DFT results

Bi substituting for Ca in CaPdF4 (I4/mcm) (1 in 4) was studied in r²SCAN (remark: doubtful), where its cell spin magnetic moment equals 0.316 μB and its largest single-site spin moment (m_max) equals 0.269 μB.